Within r2SCAN, Ba2CaMg9 in R-3m is found to have an elastic stiffness constant C11 of 40.7 GPa, an elastic stiffness constant C12 of 18.8 GPa, an elastic stiffness constant C13 of 17.6 GPa, an elastic stiffness constant C33 of 50.7 GPa, an elastic stiffness constant C44 of 11.5 GPa and an elastic stiffness constant C14 of -1.0 GPa. CuMoPd6 in P4/mmm was studied in r2SCAN, where its elastic stiffness constant C11 equals 321 GPa, its elastic stiffness constant C12 equals 106 GPa, its elastic stiffness constant C13 equals 168 GPa, its elastic stiffness constant C33 equals 277 GPa, its elastic stiffness constant C44 equals 122 GPa and its elastic stiffness constant C66 equals 36.5 GPa.